{"compound": "(0001) face of beta-Si3N4 carrying 6.0 NH2 sites and 6.0 NH sites per nm²", "system": "band of the rock of NH2 bonded to N (mixed with the bend of NH bonded to Mo and N; one mode per cell) at the reacting site after the step N-MoF5* + N2H4 → N-MoF4(NHNH2)* + HF (earlier: MoF6 binds at N-H and loses F as HF; one surface proton had also moved), 1.5 nm² per periodic cell", "method": "rev-vdW-DF2", "remark": "such values missed their lab check in r2SCAN+rVV10; the product may have lower forms", "vibrational frequency in the harmonic approximation [cm⁻¹]": 1187}
{"compound": "hydroxylated (101) face of α-cristobalite SiO2 with 4.9 OH nm⁻² present as single silanols", "system": "band of the Si-O stretch of O bonded to Hf and Si (mixed with the bend of OH bonded to Hf and Si; one mode per cell) at the reacting site after the step O-HfCl3* + N2H4 → O-HfCl2(NHNH2)* + HCl (earlier: HfCl4 binds at O-H and loses Cl as HCl), 1.6 nm² per periodic cell", "method": "PBEsol", "remark": "such values missed their lab check in r2SCAN+rVV10; the product may have lower forms", "vibrational frequency in the harmonic approximation [cm⁻¹]": 1016}
{"compound": "clean Si(111)-2×2 with adatoms", "system": "band of the rock of BH3 bonded to Si (2 modes per cell) at the reacting site after the step B2H6(g) → BH3* + BH3(g) (at an adatom and the nearest rest atom (bare Si and bare Si)), 1.5 nm² per periodic cell", "method": "r2SCAN+rVV10", "remark": "the product may have lower forms", "intensity-weighted ⟨ν̃_harm⟩ [cm⁻¹]": 589, "harmonic wavenumber with deuterium substituted for hydrogen [cm⁻¹]": 466}